1. AgTlS in Pnma, (010) surface, 4.3 Å film: MS0 electron affinity χ 2.5 eV
2. (11-20)-oriented ordered In0.5Ga0.5P surface in R-3m, 8.0-Å-thick slab: r²SCAN electron affinity χ 4.0 eV
3. ordered In0.6Al0.4N in Imm2, In(i) (q = 0) defect, 30 atoms per supercell: r²SCAN maximum displacement of a host atom from its unrelaxed position 1.014 Å
4. AgAl2Te4 in P-42m, Te(i) (q = 0) defect, 28 atoms per supercell: mBEEF electronic density of states near the Fermi level (within about 0.4 eV) 0.306 states/eV per atom
5. TaW2MoN4 in P-6m2, (11-20) surface, 7.1 Å film: r²SCAN work function 4.3 eV
6. cubic CsK2Sb, Na(Cs) defect, 1 of 8 replaced: r²SCAN a-axis lattice constant 8.609 Å, mean dopant–neighbour distance over the 8 closest atoms 3.654 Å, relative change in volume per atom -1.269 %
7. Li2UN2 in P-3m1, C substituting for N, 1 in 18: GGA-PBEsol energy of substitution 2.3 eV
8. (110)-oriented SrCa2Ga surface in P4/mmm, 7.9-Å-thick slab: r²SCAN work function 2.8 eV
9. (010)-oriented HgGeSe surface in P21/m, 9.9-Å-thick slab: HSE (remark: doubtful: it includes the strain energy of another functional's geometry) specific surface energy 0.1 J m-2
10. (001)-oriented Au2Ag surface in I4/mmm, 18.4-Å-thick slab: r²SCAN electronic density of states near the Fermi level (within about 0.2 eV) 0.270 states/eV per atom
11. (100)-oriented AgCu9 surface in C2/m, 8.1-Å-thick slab: r2SCAN+D4 (remark: doubtful) electronic density of states near the Fermi level (within about 0.2 eV) 0.359 states/eV per atom
12. MgPd5Ag4 in P4/mmm, (101) surface, 6.2 Å film: r²SCAN ⟨dNN⟩ 2.714 Å, distance between the top and bottom atomic planes of the slab 5.995 Å, smallest interatomic separation 2.643 Å
13. Cd4GeSiO8 in P2/m, Vac(O) (q = 0) defect (next to 1 Si), pure-element reservoirs, 28-atom supercell: r²SCAN E_f 4.3 eV
14. Nb5Te4 in I4/m, Ga(Nb) defect (12-fold site), 1 of 25 replaced: r²SCAN a-axis lattice constant 10.41 Å, lattice parameter c 3.980 Å, relative change in volume per atom 8.034 %
15. Sc8Hf2Zr in P-1, (110) surface, 8.6 Å film: PET-OMat-S (machine-learned potential) specific surface energy 1.3 J m-2
16. YScCu2O4 in P-3m1: GGA-PBEsol mean atomic volume 14 Å3/atom
17. Sc4Ir3 in R-3m: HSE electronic density of states near the Fermi level (within about 0.2 eV) 0.546 states/eV per atom
18. HgSnBi2 in R-3m: GGA-PBEsol stiffness matrix element C13 50.27 GPa, stiffness matrix element C33 61.71 GPa, stiffness matrix element C44 37.51 GPa, Poisson's ratio (Hill) 0.367, longitudinal sound velocity vl (polycrystalline) 2.703 km s⁻¹, shear sound speed (polycrystalline) 1.240 km s⁻¹
19. Nb, (001) thin film, ~14 Å thick: rMS-RPBEl electronic density of states near the Fermi level (within about 0.2 eV) 1.071 states/eV per atom
20. SrYBS4 in P21/m, Zn substituting for B, 1 in 4: GGA-PBEsol energy of substitution 0.7 eV
21. tetragonal scheelite BiVO4 in I41/a, Co(Bi) defect, 1 of 4 replaced: RS-DDH computed largest gap near EF 1.890 eV, computed E_gap (HOMO-LUMO) 1.890 eV, total spin moment per cell 4 μB, maximum local spin moment 3.027 μB
22. W2B in I4/mcm, Ga(W) defect, 1 of 16 replaced: AM05 electronic density of states near the Fermi level (within about 0.4 eV) 0.492 states/eV per atom
23. KRb3Te2Br8I4 in Pm: HSE crystal density 3.859 g cm⁻³, ⟨dNN⟩ 2.948 Å, a-axis lattice constant 8.130 Å, lattice constant b 7.889 Å, lattice parameter c 11.40 Å, lattice angle β of the conventional cell 91.77 deg
24. (11-20)-oriented SrAuP surface in P-6m2, 8.5-Å-thick slab: HSE computed band-gap energy 0.7 eV
25. (0001)-oriented Mg4Zn3 surface in P63/m, 4.6-Å-thick slab: r²SCAN specific surface energy 0.7 J m-2
26. YbNi4Cd in F-43m: HSE electronic density of states near the Fermi level (within about 0.4 eV) 0.527 states/eV per atom, maximum local spin moment 0.537 μB
27. fluorite UO2, Vac(O) (q = 0) defect, 24 atoms per supercell: r²SCAN (remark: doubtful) electronic density of states near the Fermi level (within about 0.4 eV) 1.575 states/eV per atom, spin polarization ratio near the Fermi energy 91.77 %
28. TaNb2WS8 in Pmm2, O(S) defect (next to 1 Nb and 2 Ta), 1 of 16 replaced: GGA-PBEsol electronic density of states near the Fermi level (within about 0.4 eV) 0.508 states/eV per atom
29. SrPb5Te6 in P-31m: SevenNet-l3i5 (machine-learned potential) formation energy -0.6 eV atom⁻¹
30. ScFe12 in Immm, Vac(Fe) (q = 0) defect (site 2 of 3), 26 atoms per supercell: GGA-PBEsol (remark: doubtful: it relaxed to a cell whose proportions differ from the given one's by over 8%) electronic density of states near the Fermi level (within about 0.4 eV) 1.226 states/eV per atom, spin polarization ratio near the Fermi energy 8.10 %, total spin moment per cell 41.8 μB, maximum local spin moment 2.959 μB
31. Ti5C4N in R-3m, B(C) defect (site 2 of 2), 1 of 16 replaced: GGA-PBEsol electronic density of states near the Fermi level (within about 0.4 eV) 0.217 states/eV per atom
32. (100)-oriented MgLaPd2Al surface in P4/nmm, 12.8-Å-thick slab: MVS work function 3.5 eV